Calculated properties

1. AgGaAl5 (#123), neutral Al self-interstitial (Al_i), 28-atom cell, μi = μi(pure element): GGA-PBEsol formation enthalpy -0.22 eV
2. TaNbMo5P7 (#156), neutral P self-interstitial (P_i), 42-atom cell, μi = μi(pure element): PET-MAD-S 1.6 (machine-learned potential) formation enthalpy 4.11 eV
3. ScTi2Pt9 (P4/mmm), neutral H interstitial, 24-atom cell, from the pure elements: r²SCAN formation enthalpy 0.76 eV
4. Ga3Al2P3Sb2 (#8), neutral Cu at an interstitial site (Cu_i), 30-atom cell, μi = μi(pure element): r2SCAN+D3(BJ)+SOC (remark: doubtful: it includes the strain energy of another functional's geometry) formation enthalpy 2.00 eV
5. BiIn3Sb2Te9 (#1), neutral Te vacancy defect (Vac_Te) (site 3 of 9), 30-atom cell, μi = μi(pure element): rev-vdW-DF2 (remark: doubtful: it includes the strain energy of another functional's geometry) formation enthalpy 1.35 eV
6. La2Ni2GeAs (#187), neutral Ge on the As site (Ge_As), 24-atom cell, μi = μi(pure element): optB86b-vdW (remark: doubtful: it includes the strain energy of another functional's geometry) formation enthalpy 1.11 eV
7. Sr2FeAlO6 (#123), neutral Sr vacancy defect (Vac_Sr), 40-atom cell, μi = μi(pure element): optB88-vdW (remark: doubtful: it includes the strain energy of another functional's geometry) formation enthalpy 9.36 eV
8. W3Mo (I4/mmm), neutral Mo vacancy, 32-atom cell, W-rich: PET-MAD-S 1.6 (machine-learned potential) formation enthalpy 3.43 eV
9. Ti2In2N (#166), neutral O at an interstitial site (O_i), 35-atom cell, μi = μi(pure element): MACE-MPA-0 (machine-learned potential) formation enthalpy -2.76 eV
10. MgSn4ZnO6, neutral Mg-on-Sn antisite (site 3 of 4) in a sheet, 36-atom cell, from the pure elements: LDA (remark: doubtful: it includes the strain energy of another functional's geometry) formation enthalpy -2.26 eV
11. Cd7HgS4Se4 (#1), neutral Se vacancy defect (Vac_Se) (site 2 of 4), 32-atom cell, μi = μi(pure element): HSE (remark: doubtful: it includes the strain energy of another functional's geometry) formation enthalpy 3.06 eV
12. Zn4S2SeTe (P-4m2), neutral Se-on-Te antisite, 32-atom cell, from the pure elements: HSE formation enthalpy -0.70 eV
13. SrPt3 (#166), neutral O at an interstitial site (O_i), Sr-rich environment, 36 atoms per supercell: MS-PBEl (remark: doubtful: it includes the strain energy of another functional's geometry) formation enthalpy -0.28 eV
14. Ca2Zn3Ga4Sn (P-4m2), neutral Ga vacancy (site 2 of 3), 30-atom cell, from the pure elements: GGA-PBEsol formation enthalpy 1.35 eV
15. Ga7PAs6 (#8), neutral Ga vacancy defect (Vac_Ga) (site 6 of 7), 42-atom cell, μi = μi(pure element): GGA-PBEsol (remark: doubtful) formation enthalpy 2.99 eV
16. FeRhS4 (#14), neutral S vacancy defect (Vac_S) (next to 2 Fe, 1 Rh and 1 S), 24-atom cell, μi = μi(pure element): GGA-PBEsol formation enthalpy 1.90 eV